Relaxed structures from a DFT study of CpH adsorbed on Ir(100)

They can include metastable forms and reference structures, such as a clean host or a free molecule. Learned potentials proposed many of the starting structures, and made any amorphous part.

A slab (C5H6Ir80), relaxed in rev-vdW-DF2 with the first 48 atoms held:
91
Lattice="10.9144 0 0 0 10.9144 0 0 0 25" pbc="T T F"
Ir 0 0 6
Ir 2.729 0 6
Ir 5.457 0 6
Ir 8.186 0 6
Ir 0 2.729 6
Ir 2.729 2.729 6
Ir 5.457 2.729 6
Ir 8.186 2.729 6
Ir 0 5.457 6
Ir 2.729 5.457 6
Ir 5.457 5.457 6
Ir 8.186 5.457 6
Ir 0 8.186 6
Ir 2.729 8.186 6
Ir 5.457 8.186 6
Ir 8.186 8.186 6
Ir 1.364 1.364 7.929
Ir 4.093 1.364 7.929
Ir 6.822 1.364 7.929
Ir 9.55 1.364 7.929
Ir 1.364 4.093 7.929
Ir 4.093 4.093 7.929
Ir 6.822 4.093 7.929
Ir 9.55 4.093 7.929
Ir 1.364 6.822 7.929
Ir 4.093 6.822 7.929
Ir 6.822 6.822 7.929
Ir 9.55 6.822 7.929
Ir 1.364 9.55 7.929
Ir 4.093 9.55 7.929
Ir 6.822 9.55 7.929
Ir 9.55 9.55 7.929
Ir 0 0 9.859
Ir 2.729 0 9.859
Ir 5.457 0 9.859
Ir 8.186 0 9.859
Ir 0 2.729 9.859
Ir 2.729 2.729 9.859
Ir 5.457 2.729 9.859
Ir 8.186 2.729 9.859
Ir 0 5.457 9.859
Ir 2.729 5.457 9.859
Ir 5.457 5.457 9.859
Ir 8.186 5.457 9.859
Ir 0 8.186 9.859
Ir 2.729 8.186 9.859
Ir 5.457 8.186 9.859
Ir 8.186 8.186 9.859
Ir 1.363 1.363 11.828
Ir 4.088 1.369 11.822
Ir 6.822 1.364 11.827
Ir 9.553 1.368 11.815
Ir 1.359 4.093 11.813
Ir 4.091 4.093 11.812
Ir 6.827 4.093 11.814
Ir 9.552 4.093 11.814
Ir 1.363 6.822 11.828
Ir 4.088 6.817 11.823
Ir 6.822 6.822 11.827
Ir 9.553 6.818 11.815
Ir 1.364 9.55 11.829
Ir 4.1 9.55 11.815
Ir 6.812 9.55 11.849
Ir 9.546 9.55 11.817
Ir 8.201 0.006 13.642
Ir 10.901 0.001 13.643
Ir 0 2.729 13.64
Ir 2.725 2.743 13.641
Ir 5.459 2.744 13.634
Ir 8.188 2.73 13.639
Ir 2.725 5.442 13.641
Ir 5.459 5.442 13.634
Ir 0 5.457 13.64
Ir 8.188 5.456 13.639
Ir 8.201 8.18 13.642
Ir 10.901 8.185 13.643
Ir 5.445 0.019 13.685
Ir 2.747 8.198 13.679
Ir 5.445 8.167 13.685
Ir 2.747 10.902 13.679
C 3.432 8.797 15.639
C 3.432 10.302 15.639
C 4.869 8.364 15.741
C 4.868 10.737 15.741
H 5.026 0.8 16.212
H 5.028 7.386 16.212
H 6.699 9.551 16.179
H 2.699 8.303 16.293
C 5.614 9.55 16.349
H 2.698 10.796 16.293
H 5.447 9.55 17.451

A slab (C5H6Ir80), relaxed in rev-vdW-DF2 with the first 48 atoms held:
91
Lattice="10.9144 0 0 0 10.9144 0 0 0 25" pbc="T T F"
Ir 0 0 6
Ir 2.729 0 6
Ir 5.457 0 6
Ir 8.186 0 6
Ir 0 2.729 6
Ir 2.729 2.729 6
Ir 5.457 2.729 6
Ir 8.186 2.729 6
Ir 0 5.457 6
Ir 2.729 5.457 6
Ir 5.457 5.457 6
Ir 8.186 5.457 6
Ir 0 8.186 6
Ir 2.729 8.186 6
Ir 5.457 8.186 6
Ir 8.186 8.186 6
Ir 1.364 1.364 7.929
Ir 4.093 1.364 7.929
Ir 6.822 1.364 7.929
Ir 9.55 1.364 7.929
Ir 1.364 4.093 7.929
Ir 4.093 4.093 7.929
Ir 6.822 4.093 7.929
Ir 9.55 4.093 7.929
Ir 1.364 6.822 7.929
Ir 4.093 6.822 7.929
Ir 6.822 6.822 7.929
Ir 9.55 6.822 7.929
Ir 1.364 9.55 7.929
Ir 4.093 9.55 7.929
Ir 6.822 9.55 7.929
Ir 9.55 9.55 7.929
Ir 0 0 9.859
Ir 2.729 0 9.859
Ir 5.457 0 9.859
Ir 8.186 0 9.859
Ir 0 2.729 9.859
Ir 2.729 2.729 9.859
Ir 5.457 2.729 9.859
Ir 8.186 2.729 9.859
Ir 0 5.457 9.859
Ir 2.729 5.457 9.859
Ir 5.457 5.457 9.859
Ir 8.186 5.457 9.859
Ir 0 8.186 9.859
Ir 2.729 8.186 9.859
Ir 5.457 8.186 9.859
Ir 8.186 8.186 9.859
Ir 1.364 1.38 11.819
Ir 4.089 1.373 11.817
Ir 6.822 1.361 11.81
Ir 9.554 1.373 11.817
Ir 4.095 4.091 11.822
Ir 6.822 4.093 11.808
Ir 9.548 4.091 11.822
Ir 1.364 6.815 11.837
Ir 4.078 6.809 11.833
Ir 6.822 6.827 11.808
Ir 9.565 6.809 11.833
Ir 1.364 9.552 11.812
Ir 4.096 9.552 11.81
Ir 6.822 9.555 11.812
Ir 9.547 9.552 11.81
Ir 1.364 4.104 11.85
Ir 5.459 -0.001 13.637
Ir 8.184 -0.001 13.637
Ir 5.474 2.727 13.636
Ir 8.169 2.727 13.636
Ir 5.479 5.457 13.631
Ir 8.165 5.457 13.631
Ir 2.735 8.215 13.63
Ir 5.464 8.19 13.636
Ir 8.179 8.19 13.636
Ir 10.908 8.215 13.63
Ir 2.73 10.911 13.634
Ir 10.913 10.911 13.634
Ir 2.755 2.68 13.674
Ir 10.888 2.68 13.674
Ir 2.776 5.509 13.753
Ir 10.868 5.509 13.753
C 0.62 4.147 15.485
C 2.11 4.146 15.485
H 0.062 3.269 15.875
H 2.667 3.269 15.875
C 0.166 5.494 15.851
C 2.565 5.493 15.851
H 1.366 7.327 16.141
H 3.531 5.62 16.345
H 10.114 5.621 16.345
C 1.366 6.255 16.397
H 1.366 6.181 17.505

A slab (C5H6Ir80), relaxed in rev-vdW-DF2 with the first 48 atoms held:
91
Lattice="10.9144 0 0 0 10.9144 0 0 0 25" pbc="T T F"
Ir 0 0 6
Ir 2.729 0 6
Ir 5.457 0 6
Ir 8.186 0 6
Ir 0 2.729 6
Ir 2.729 2.729 6
Ir 5.457 2.729 6
Ir 8.186 2.729 6
Ir 0 5.457 6
Ir 2.729 5.457 6
Ir 5.457 5.457 6
Ir 8.186 5.457 6
Ir 0 8.186 6
Ir 2.729 8.186 6
Ir 5.457 8.186 6
Ir 8.186 8.186 6
Ir 1.364 1.364 7.929
Ir 4.093 1.364 7.929
Ir 6.822 1.364 7.929
Ir 9.55 1.364 7.929
Ir 1.364 4.093 7.929
Ir 4.093 4.093 7.929
Ir 6.822 4.093 7.929
Ir 9.55 4.093 7.929
Ir 1.364 6.822 7.929
Ir 4.093 6.822 7.929
Ir 6.822 6.822 7.929
Ir 9.55 6.822 7.929
Ir 1.364 9.55 7.929
Ir 4.093 9.55 7.929
Ir 6.822 9.55 7.929
Ir 9.55 9.55 7.929
Ir 0 0 9.859
Ir 2.729 0 9.859
Ir 5.457 0 9.859
Ir 8.186 0 9.859
Ir 0 2.729 9.859
Ir 2.729 2.729 9.859
Ir 5.457 2.729 9.859
Ir 8.186 2.729 9.859
Ir 0 5.457 9.859
Ir 2.729 5.457 9.859
Ir 5.457 5.457 9.859
Ir 8.186 5.457 9.859
Ir 0 8.186 9.859
Ir 2.729 8.186 9.859
Ir 5.457 8.186 9.859
Ir 8.186 8.186 9.859
Ir 1.356 1.369 11.824
Ir 4.089 1.368 11.812
Ir 6.823 1.356 11.808
Ir 9.549 1.364 11.824
Ir 1.359 4.098 11.832
Ir 4.088 4.101 11.824
Ir 6.821 4.092 11.809
Ir 9.555 4.086 11.838
Ir 1.372 6.817 11.838
Ir 4.093 6.822 11.824
Ir 6.822 6.824 11.812
Ir 9.563 6.808 11.831
Ir 4.101 9.548 11.808
Ir 6.823 9.549 11.814
Ir 9.547 9.55 11.812
Ir 1.365 9.55 11.809
Ir 5.478 2.725 13.629
Ir 8.172 2.721 13.638
Ir 5.462 5.456 13.64
Ir 8.151 5.46 13.631
Ir 2.736 8.199 13.639
Ir 5.459 8.185 13.639
Ir 8.184 8.188 13.637
Ir 10.912 8.22 13.631
Ir 0.001 10.909 13.64
Ir 2.732 10.893 13.629
Ir 5.459 10.913 13.636
Ir 8.187 10.912 13.638
Ir 0.018 2.73 13.709
Ir 2.774 2.682 13.654
Ir 2.727 5.437 13.709
Ir 10.872 5.498 13.752
H 2.657 2.789 15.58
C 0.428 3.286 15.738
C 2.174 5.022 15.738
C 10.727 4.635 15.805
C 0.829 5.645 15.805
C 1.908 3.543 16.038
H 9.714 4.79 16.177
H 0.679 6.66 16.174
H 10.869 2.503 16.345
H 2.959 5.491 16.345
H 2.115 3.335 17.109
